crystal, space group, functional, result
C14H12BrClN2O4, P21, HSE06, calculated direct gap Eg^dir 3.86 eV; calculated E_gap with SO coupling 3.84 eV
Li8OBr3Cl3, R-3m, HSE06, calculated direct gap Eg^dir 5.55 eV; calculated E_gap with SO coupling 5.40 eV; calculated lowest direct bandgap including spin-orbit interaction 5.40 eV
Ge3As2P, C2/m, HSE06, calculated direct gap Eg^dir 1.11 eV; calculated E_gap with SO coupling 0.98 eV
Li2TiVO4, P2/m, HSE06, calculated direct gap Eg^dir 1.26 eV
Na2AgBr3, Immm, r2SCAN+rVV10, calculated direct gap Eg^dir 3.25 eV
BaCa4Se5, C2/m, HSE06, calculated direct gap Eg^dir 3.40 eV; calculated E_gap with SO coupling 2.70 eV; calculated lowest direct bandgap including spin-orbit interaction 3.30 eV
NaAlGeSe3, P21/m, HSE06, calculated direct gap Eg^dir 1.80 eV; calculated E_gap with SO coupling 1.58 eV
CuScOSe, P4/nmm, HSE06, calculated direct gap Eg^dir 2.41 eV; calculated E_gap with SO coupling 2.23 eV
NaCaPaO4, Imma, HSE06, calculated direct gap Eg^dir 5.40 eV; calculated E_gap with SO coupling 5.10 eV; calculated lowest direct bandgap including spin-orbit interaction 5.20 eV
ytterbium oxide selenide, P-3m1, HSE06, calculated direct gap Eg^dir 1.59 eV
Cd2TeSe, P3m1, GW (G₀W₀@r2SCAN), calculated direct gap Eg^dir 1.31 eV; renormalisation factor Z at the valence-band maximum 0.76; quasiparticle residue at the bottom of the conduction band 0.79; calculated E_gap with SO coupling 1.06 eV; calculated lowest direct bandgap including spin-orbit interaction 1.06 eV
K3WBr2Cl6, C2/m, HSE06, calculated direct gap Eg^dir 1.34 eV
CrTa2O5N, Cm, HSE06, calculated direct gap Eg^dir 3.21 eV; calculated E_gap with SO coupling 3.21 eV
Rb2AgCmBr6, Fm-3m, r2SCAN+rVV10, calculated direct gap Eg^dir 2.85 eV
Lu2Co(SO4)2(TeO3)2, P-1, HSE06, calculated direct gap Eg^dir 4.74 eV; calculated E_gap with SO coupling 4.58 eV
Li2Ni3SbO8, R-3, HSE06, calculated direct gap Eg^dir 2.59 eV; calculated E_gap with SO coupling 2.30 eV
Ag2PbSeS, I4cm, HSE06, calculated direct gap Eg^dir 0.99 eV; calculated E_gap with SO coupling 0.46 eV; calculated lowest direct bandgap including spin-orbit interaction 0.46 eV
K3FeF6, Fm-3m, r2SCAN+U, calculated direct gap Eg^dir 4.06 eV
Ru2Sb3P, Pm, HSE06, calculated direct gap Eg^dir 0.91 eV; calculated E_gap with SO coupling 0.35 eV; calculated lowest direct bandgap including spin-orbit interaction 0.83 eV
SrAuF4, I4/mcm, HSE06, calculated direct gap Eg^dir 3.11 eV; calculated E_gap with SO coupling 2.95 eV
K2IF, P4/nmm, HSE06, calculated direct gap Eg^dir 5.44 eV; calculated E_gap with SO coupling 5.10 eV; calculated lowest direct bandgap including spin-orbit interaction 5.11 eV
RbAgAc2F8, Pmmm, HSE06, calculated direct gap Eg^dir 5.41 eV; calculated E_gap with SO coupling 5.25 eV; calculated lowest direct bandgap including spin-orbit interaction 5.25 eV
C18H14BrN3O2, P-1, HSE06, calculated direct gap Eg^dir 2.36 eV; calculated E_gap with SO coupling 2.34 eV
ReBr2Cl3, P-1, HSE06, calculated direct gap Eg^dir 0.37 eV